Simulation summary

Within PBEsol on rescaled r²SCAN geometries, a free-standing 0.74 nm thick (111) film of nickel monoaluminide (NiAl) in #221 (9 atomic layers, both faces Al-terminated, with 7.1 Cl atoms/nm² adsorbed in an ordered layer on the top face, 300 K, current along [1-21]) (remark: not checked against measurements) is found to have a width-normalized ballistic conductance at ΔE_F = -0.2 eV of 7.53 G₀/nm, a width-normalized ballistic conductance at ΔE_F = -0.1 eV of 8.16 G₀/nm, a width-normalized ballistic conductance at ΔE_F = +0.1 eV of 10.1 G₀/nm and a width-normalized ballistic conductance at ΔE_F = +0.2 eV of 10.5 G₀/nm.
Within DFT-r2SCAN, a free-standing 0.83 nm thick (111) film of copper (Cu) in #225 (4 atomic layers, 300 K, current along [10-1]) (remark: not checked against measurements) is found to have a width-normalized ballistic conductance at ΔE_F = -0.2 eV of 12.9 G₀/nm, a width-normalized ballistic conductance at ΔE_F = -0.1 eV of 13.0 G₀/nm, a width-normalized ballistic conductance at ΔE_F = +0.1 eV of 13.2 G₀/nm and a width-normalized ballistic conductance at ΔE_F = +0.2 eV of 13.4 G₀/nm.
A free-standing 0.32 nm thick (001) film of rhodium silicide (RhSi) in #62 (4 atomic layers, both faces Si-terminated and cut 0.93 Å above the next Rh layer, 300 K, current along [010]) was studied in RPBE on rescaled r²SCAN geometries (remark: not checked against measurements; the relaxation wasn't fully converged; functionals differ widely on its moments), where its ballistic conductance divided by width (G_b/W) equals 4.39 G₀/nm, its G_ballistic/A equals 1.05 ×10¹⁵ S/m², its ratio of ballistic conductance per cross-sectional area to that of the bulk equals 2.89, its conductivity relative to bulk at the same constant relaxation time equals 2.04 and its percentage of ballistic conductance carried by majority-spin electrons equals 47 %.
A free-standing 3 nm thick (111) film of molybdenum (Mo) in #229 (33 atomic layers, 300 K, current along [10-1]) was studied in RPBE on rescaled r²SCAN geometries (remark: not checked against measurements), where its ballistic conductance divided by width (G_b/W) equals 19.3 G₀/nm, its G_ballistic/A equals 0.494 ×10¹⁵ S/m², its ratio of ballistic conductance per cross-sectional area to that of the bulk equals 0.423 and its conductivity relative to bulk at the same constant relaxation time equals 0.193.
Within PBEsol on rescaled r²SCAN geometries, a free-standing 0.43 nm thick (111) film of AlIr in #221 (5 atomic layers, both faces Al-terminated, 300 K, current along [1-21]) (remark: not checked against measurements) is found to have a width-normalized ballistic conductance at ΔE_F = -0.2 eV of 5.04 G₀/nm, a width-normalized ballistic conductance at ΔE_F = -0.1 eV of 4.87 G₀/nm, a width-normalized ballistic conductance at ΔE_F = +0.1 eV of 3.12 G₀/nm and a width-normalized ballistic conductance at ΔE_F = +0.2 eV of 3.04 G₀/nm.
Within RPBE on rescaled r²SCAN geometries, a free-standing 0.64 nm thick (001) film of titanium disilicide (TiSi2) in #70 (with a the shortest axis and c the longest, 3 atomic layers, with 5.1 N atoms/nm² adsorbed in an ordered layer on the top face, 300 K, current along [1-10]) (remark: not checked against measurements) is found to have a ballistic conductance divided by width (G_b/W) of 2.37 G₀/nm, a G_ballistic/A of 0.284 ×10¹⁵ S/m², a ratio of ballistic conductance per cross-sectional area to that of the bulk of 0.464, a conductivity relative to bulk at the same constant relaxation time of 0.215 and a G_bal/G_bal,clean along the same crystal direction of 0.538.
Within PBEsol on rescaled r²SCAN geometries, a free-standing 0.19 nm thick (100) film of iridium (Ir) in #225 (1 atomic layer, 300 K, current along [011]) (remark: not checked against measurements; the relaxation wasn't fully converged; functionals differ widely on its moments) is found to have a width-normalized ballistic conductance at ΔE_F = -0.2 eV of 11.1 G₀/nm, a width-normalized ballistic conductance at ΔE_F = -0.1 eV of 11.4 G₀/nm, a width-normalized ballistic conductance at ΔE_F = +0.1 eV of 10.7 G₀/nm and a width-normalized ballistic conductance at ΔE_F = +0.2 eV of 10.5 G₀/nm.
Within PBEsol + non-self-consistent spin-orbit coupling on rescaled r²SCAN geometries, a free-standing 0.67 nm thick (100) film of trimolybdenum silicide (Mo3Si) in #223 (5 atomic layers, both faces Mo/Si-terminated, 300 K, current along the less conductive in-plane <100> axis) (remark: not checked against measurements) is found to have a ballistic conductance divided by width (G_b/W) of 5.95 G₀/nm, a G_ballistic/A of 0.690 ×10¹⁵ S/m², a ratio of ballistic conductance per cross-sectional area to that of the bulk of 0.857 and a conductivity relative to bulk at the same constant relaxation time of 0.557.
A free-standing 0.55 nm thick (100) film of iridium monosilicide (IrSi) in #62 (6 atomic layers, both faces Si-terminated and cut 1.00 Å above the next Ir layer, 300 K, current along [010]) was studied in DFT-r2SCAN (remark: not checked against measurements), where its width-normalized ballistic conductance at ΔE_F = -0.2 eV equals 5.69 G₀/nm, its width-normalized ballistic conductance at ΔE_F = -0.1 eV equals 4.96 G₀/nm, its width-normalized ballistic conductance at ΔE_F = +0.1 eV equals 2.14 G₀/nm and its width-normalized ballistic conductance at ΔE_F = +0.2 eV equals 2.96 G₀/nm.
A free-standing 0.5 nm thick (100) film of niobium (Nb) in #229 (3 atomic layers, 300 K, current along [011]) was studied in RPBE on rescaled r²SCAN geometries (remark: not checked against measurements), where its ballistic conductance divided by width (G_b/W) equals 7.50 G₀/nm, its G_ballistic/A equals 1.16 ×10¹⁵ S/m², its ratio of ballistic conductance per cross-sectional area to that of the bulk equals 0.632 and its conductivity relative to bulk at the same constant relaxation time equals 0.566.
A free-standing 2.98 nm thick (100) film of tantalum (Ta) in #229 (18 atomic layers, 300 K, current along [001]) was studied in RPBE on rescaled r²SCAN geometries (remark: not checked against measurements), where its width-normalized ballistic conductance at ΔE_F = -0.2 eV equals 61.6 G₀/nm, its width-normalized ballistic conductance at ΔE_F = -0.1 eV equals 56.9 G₀/nm, its width-normalized ballistic conductance at ΔE_F = +0.1 eV equals 47.0 G₀/nm and its width-normalized ballistic conductance at ΔE_F = +0.2 eV equals 43.3 G₀/nm.
A free-standing 0.92 nm thick (111) film of titanium aluminide (TiAl) in #123 (indices of the four-atom cell, 4 atomic layers, 300 K, current along [1-10]) was studied in RPBE on rescaled r²SCAN geometries (remark: not checked against measurements; functionals differ widely on its moments), where its width-normalized ballistic conductance at ΔE_F = -0.2 eV equals 6.48 G₀/nm, its width-normalized ballistic conductance at ΔE_F = -0.1 eV equals 5.95 G₀/nm, its width-normalized ballistic conductance at ΔE_F = +0.1 eV equals 7.32 G₀/nm and its width-normalized ballistic conductance at ΔE_F = +0.2 eV equals 6.86 G₀/nm.